Simulation summary

PBEsol on HSE06 geometries run on monoclinic HfO2 [P21/c, monoclinic], chromium substitutional on hafnium (Cr(Hf)), charge 0, spin 1, about C1 symmetry, nucleus: O with 1 Cr at 1.80 Å and 2 Hf at 2.14 to 2.18 Å, 1.8 Å from the atom with the most spin finished: ¹⁷O hyperfine coupling (Axx + Ayy + Azz)/3 = 4.23 MHz, anisotropic part b of the ¹⁷O hyperfine interaction (A∥ = a_iso + 2b) = -5.79 MHz, nuclear quadrupole coupling constant of ¹⁷O = -2.60 MHz, net unpaired spin inside the atomic Voronoi polyhedron = -0.007 electrons
HSE06-D3(BJ)//r²SCAN+rVV10 with a ωB97M-V cluster correction run on a-SiO2 slab carrying 1.4 free OH per nm² of surface, etch step (*O)2SiF2 + Cl2(g) → (*O)SiClF2 + *OCl (Cl2 breaking the Si-O back bond; once the site has reacted with 1 HF), 1.45 nm² slab cell, reaction at the Si with starting bonds of 1.58 and 1.58 Å to F and 1.59 and 1.60 Å to O, of which the 1.59 Å one is cleaved (remark: r2SCAN+rVV10 missed its lab check on barriers; a lower path may exist; one patch of a glass that a learned potential made; one site of one small amorphous model; the surface is metastable, as it has a lower form) finished: forward barrier from the adsorbed state = 3.65 eV, transition-state energy minus the sum of the isolated reactant energies = 3.26 eV, energy barrier for the reverse reaction = 2.05 eV, overall energy barrier (largest rise from any state to a later one) = 3.65 eV